Computed values

Calculations on Ag1 Cu5 P1 (#123) (+2.4% biaxial strain in the (100) plane) with PBEsol yield a computed E_g of 0.0 eV. With r2SCAN, we obtain for Hg6 S4 Se1 Te1 (#156) (-3% uniaxial strain along [11-20]) a mean atomic volume of 28 Å³ per atom. With N12, we obtain for Fe1 Te4 Ti2 (#12) a density of states N(E) averaged over approximately E_F ± 0.2 eV of 0.692 states/eV per atom. With PBEsol, we obtain for Al2 Mn1 Sn1 (#194) a mean atomic volume of 16 Å³ per atom. With r2SCAN, we obtain for As1 Hf6 P3 Sc2 (#38) a mean atomic volume of 18 Å³ per atom. With WC, we obtain for Mn8Ge (I4/mmm) (remark: doubtful: it includes the strain energy of another functional's geometry) an E_f of -0.1 eV per atom. With EAM (force field), we obtain for Ni1 Pd5 (#12) a Hill shear modulus of 51.96 GPa, a VRH Young's modulus of 142.9 GPa, a polycrystalline Poisson's ratio ν (Hill average) of 0.375, an aggregate compressional wave velocity V_P of 4.758 km s⁻¹, a transverse wave speed c_T in a polycrystalline solid of 2.128 km s⁻¹ and a Debye temperature from elastic wave velocities of 294.8 K. With N12, we obtain for Cu2CdGeTe4 (I-42m) (+4.5% shear strain between [110] and [001]) an energy relative to the unstrained structure of 5.056 meV per atom and a shearing stress of 1.292 GPa. With PET-OMat-S (machine-learned potential), we obtain for Co2 Fe3 Mn1 Ni6 (#6) a lowest ω_opt(Γ) (< 0 if imaginary) of 99.44 cm-1. Calculations on Pd12 W1 (#204) with r2SCAN yield a polycrystalline Poisson's ratio ν (Hill average) of 0.363, an aggregate compressional wave velocity V_P of 4.514 km s⁻¹, a transverse wave speed c_T in a polycrystalline solid of 2.096 km s⁻¹ and a Debye temperature from elastic wave velocities of 281.9 K. Calculations on SrCaZr3O8 (Cm) with PBEsol (remark: doubtful) yield a directionally averaged hole effective mass (harmonic mean) of 2.068 m_0. With PBEsol, we obtain for MgAg2SiS2Se2 (C2) a mass density of 4.479 g/cc, an average distance from each atom to its closest neighbor of 2.308 angstrom, a unit cell dimension a of 12.78 angstrom, a lattice parameter b of 5.609 angstrom, a lattice parameter c of 5.628 angstrom and a lattice parameter β (conventional cell) of 115.7 deg. With TM, we obtain for Pt1 Se2 Te2 V1 (#156) a magnetic moment of 0.2 μ_B/atom. With ωB97X, we obtain for Bi1 Rb1 S1 Te1 (#160) a computed smallest valence-to-conduction band gap at the same k-point of 6.385 eV. Calculations on C1 Hg1 N2 (#14) (at 4 GPa) with HSE06 yield a computed E_g of 3.0 eV. With LDA, we obtain for Be2Hf (P6/mmm) a mean atomic volume of 13 Å³ per atom. Calculations on Al2 Ge1 Mn1 O6 (#146) (on the lattice of MnAl2SnO6) with evGW0@r2SCAN yield a computed E_g of 4.4 eV. Calculations on TaMn4Al3 (P4/mmm) with rSCAN yield a density of states N(E) averaged over approximately E_F ± 0.2 eV of 0.699 states/eV per atom, a spin polarization near the Fermi level of -19.66 % and a largest on-site spin moment of 3.231 Bohr magnetons. With PBEsol, we obtain for C1 S2 (#62) (remark: doubtful: it includes the strain energy of another functional's geometry) an E_f of 0.4 eV per atom. With PBEsol, we obtain for Al1 Cr1 Ga1 In1 O6 (#146) (spins up-up-down) a magnetic moment of 0.1 μ_B/atom. Calculations on Hg2CdSTe2 (I-4m2) with PET-MAD-S 1.6 (machine-learned potential) yield an elastic stiffness coefficient c44 of 3.78 GPa, a polycrystalline Poisson's ratio ν (Hill average) of 0.424, an aggregate compressional wave velocity V_P of 2.750 km s⁻¹, a transverse wave speed c_T in a polycrystalline solid of 1.000 km s⁻¹ and a Debye temperature from elastic wave velocities of 106.4 K. With HSE06+D3(BJ), we obtain for Hf1 Se8 V2 Zr1 (#10) a largest on-site spin moment of 1.401 Bohr magnetons. Calculations on Al6 Ni1 Rh5 (#65) with PBEsol yield a compression modulus of 204 GPa. With HSE12, we obtain for B2 Ga1 In4 P7 (#44) a strong-absorption onset (α = 10 μm⁻¹) of 2.918 eV, a reflectivity R(λ = 589 nm) of 29.64 %, an optical constant n at 589 nm of 3.388, an extinction coefficient k at 589 nm of 0.077, an optical constant n at 193 nm of 2.220 and an extinction coefficient k at 193 nm of 3.107. Calculations on Co1 Pd1 Zn6 (#123) with r2SCAN yield a density of states N(E) averaged over approximately E_F ± 0.2 eV of 0.477 states/eV per atom. With HSE06, we obtain for RuCoPbO6 (P312) a largest on-site spin moment of 1.222 Bohr magnetons. With PET-OMAD-S+D3(BJ) (machine-learned potential), we obtain for Y2S2Se (Immm) (on the lattice of Bi2S2Se) a compression modulus of 38 GPa. With HSE06, we obtain for Cu4 S1 Te5 Zr2 (#8) a unit cell dimension a of 20.06 angstrom, a lattice parameter b of 4.056 angstrom, a lattice parameter c of 7.304 angstrom, a mass density of 6.239 g/cc, an average distance from each atom to its closest neighbor of 2.550 angstrom and a lattice parameter β (conventional cell) of 97.72 deg. With GAM, we obtain for KAg2TlSe2 (P-3m1) a Hill shear modulus of 11.61 GPa, a VRH Young's modulus of 29.87 GPa, an elastic stiffness coefficient c11 of 55.30 GPa, an elastic stiffness coefficient c12 of 25.96 GPa and an elastic stiffness coefficient c13 of 11.00 GPa. Calculations on AsCl3 (R-3) with evGW0@r2SCAN yield a computed E_g of 7.1 eV. With r2SCAN, we obtain for Co1 S1 Se1 Sn3 Ti3 (#174) an E_f of -0.2 eV per atom. With PBEsol, we obtain for Ag2SnSiTe4 (Fmm2) a mean atomic volume of 31 Å³ per atom.